rubidium iodate (RbIO3) (R3m) / derived from diffusion Monte Carlo on cohesion (with LDA's fixed nodes, against r2SCAN+rVV10) / decrease in E_coh on going to DMC 0.20 eV per atom